Calculated properties

Compound & Symmetry & System & Functional & Remark & Result & experiment \\
\hline
stannous telluride (SnTe) & P6₃/mmc & - & DFT (PBEsol) & - & formation energy -0.24 eV/atom & SnTe (Fm-3m): formation enthalpy = -59.4 kJ/mol \\
PtAuSn₄ & P4/mmm & (101) facet, 11.4 Å film & DFT (r2SCAN) & - & mean distance to the nearest neighbour 2.792 Å; distance between the film's outermost nuclei 9.634 Å; shortest distance between two atoms 2.703 Å & - \\
U2Pd2Sn & P4/mbm & (100) surface, 11.2 Å film & DFT (PBEsol) & - & density of states within about 0.2 eV of the Fermi level 2.856 states/eV per atom; spin polarisation near the Fermi level 75.25 %; largest spin moment on one atom 2.615 μB & - \\
Cr2C & R-3m & - & DFT (PBEsol) & - & volume 9.5 Å³/atom & - \\
La₃AgSnS₇ & P6₃ & bromine-for-sulfur substitution (site 3 of 3), 1 in 28 & r2SCAN+D3(BJ) & doubtful: a missing or small moment may come from starting with too little spin, or none & computed widest gap near the Fermi level 1.999 eV; computed gap between filled and empty levels 0.000 eV & - \\
PdIn & C2/m & (100) facet, 17.7 Å film & DFT (PBEsol) & - & work function 4.25 eV & - \\
TiCu₂Al₄ & R3m & (112̄0) facet, 7.0 Å film & SG4 & doubtful: it includes the strain energy of another functional's geometry & surface energy 1.46 J/m2 & - \\
SrMgZn & P4/nmm & (001) surface, 8.0 Å film & DFT (r2SCAN) & - & surface energy 0.40 J/m2 & - \\
Ti5N2 & P-1 & neutral Ti vacancy (site 2 of 3), 28-atom cell & DFT (r2SCAN) & - & mean outward shift of the defect site's first shell of neighbours -0.007 Å; largest shift of a host atom 0.110 Å & - \\
Ge3Si & Cmcm & - & DFT (r2SCAN) & - & lattice constant a 7.945 Å; lattice constant b 11.21 Å; lattice constant c 3.966 Å & - \\
Cs₄FeO₃ & P1̄ & neutral oxygen vacancy (7-fold site), 32-atom cell & HSEsol & doubtful: the moment doesn't fit the electron count, so bands are partly filled on this k-mesh & computed widest gap near the Fermi level 1.333 eV; computed gap between filled and empty levels 0.000 eV; net spin moment of the cell 15 μB; largest spin moment on one atom 3.384 μB & - \\
ordered InTe₀.₅Se₀.₅ & P6₃mc & 2D slab, 2 layers & HSE06+D3 & - & cleavage energy 0.18 J/m2 & - \\
Ni3CuAl2 & P4/mmm & (110) surface, 6.1 Å film & DFT (r2SCAN) & - & computed band gap 0.00 eV & - \\
Au₄Cu & I4/m & (100) facet, 6.4 Å film & DFT (PBEsol) & - & mean distance to the nearest neighbour 2.695 Å; distance between the film's outermost nuclei 5.574 Å; shortest distance between two atoms 2.664 Å & - \\
Ga₄AlN₃P₂ & C2 & (100) facet, 15.4 Å film & PET-OMat-S (machine-learned potential) & - & surface energy 1.74 J/m2 & - \\
rhombohedral bismuth iron oxide & - & potassium-for-bismuth substitution, 1 in 8 & DFT (r2SCAN) & doubtful & substitution energy 0.12 eV & - \\
Fe₃Pt & Pm3̄n & gold-for-platinum substitution, 1 in 8 & DFT (PBEsol) & - & lattice constant a 4.662 Å; mean distance from the doped site to its 12 nearest neighbours 2.635 Å; change in volume per atom 0.355 % & - \\
LaCoN₃ & C2/m & iron-for-cobalt substitution, 25% Fe & DFT (PBEsol) & - & computed widest gap near the Fermi level 0.330 eV; computed gap between filled and empty levels 0.330 eV & - \\
K₂PtSb₂ & Cmcm & - & hybrid DFT (HSE06) & - & volume 33.6 Å³/atom & - \\
LiAl₂In₃S₄Se₄ & P4̄ & - & DFT (PBEsol) & - & formation energy -0.77 eV/atom & - \\
rock-salt GaN & Fm-3m & Ta substituting for Ga, 1 in 27 & DFT (PBEsol) & - & substitution energy -0.79 eV & - \\
BaAl2S4 & Cccm & - & DFT (r2SCAN) & - & formation energy -1.75 eV/atom & - \\
Ca₃SnF₂ & Cmcm & - & RS-DDH & - & computed widest gap near the Fermi level 1.481 eV; computed gap between filled and empty levels 1.481 eV & - \\
FrCuO & Cmcm & (100) facet, 9.1 Å film & DFT (r2SCAN) & - & electron affinity 1.54 eV & - \\
Ru₂CoNi₂Al₃ & R3m & - & r2SCAN+rVV10 & - & computed band gap 0.00 eV & - \\
Mg₇Ga₄ & P6̄m2 & lead-for-gallium substitution (11-fold site), 1 in 12 & DFT (r2SCAN) & - & density of states within about 0.4 eV of the Fermi level 0.288 states/eV per atom & - \\
Ti2WB2 & P4/mbm & (100) surface, 6.0 Å film & DFT-LDA & - & density of states within about 0.2 eV of the Fermi level 0.738 states/eV per atom & - \\
ordered Sn₀.₅Ge₀.₂₅Si₀.₂₅ & P2₁/m & (010) facet, 8.6 Å film, hydrogen-capped & vdW-DF2 & doubtful: it includes the strain energy of another functional's geometry & surface energy relative to the bulk and H2 molecules 0.425 J/m² & - \\
Ba₂SrInO & P4/mmm & - & DFT (r2SCAN) & - & density of states within about 0.4 eV of the Fermi level 0.599 states/eV per atom & - \\
HgAuCu4Sb2S8 & Amm2 & - & TM & - & density of states within about 0.4 eV of the Fermi level 0.330 states/eV per atom & - \\
Zr₃Cr₂N₅ & C2/m & (100) facet, 17.5 Å film & hybrid DFT (HSE06) & - & net magnetic moment 0.54 μB/atom & - \\
AgAu₃Hg₄S₄ & P1̄ & - & DFT (r2SCAN) & - & formation energy -0.17 eV/atom & - \\